| crystal | system | functional | remark | Bader charge of the reacting Co atom at the transition state [e] | Bader charge of the reacting Ti atom at the transition state [e] | Bader charge of the reacting N atom at the transition state [e] |
|---|---|---|---|---|---|---|
| bare Co(0001) | reaction Ti(NMe2)4 → Ti(NMe2)3* + NMe2* (dissociative adsorption), 0.84 nm² cell | r²SCAN+rVV10 | crowded by its periodic images | 0.19 | 1.89 | -1.11 |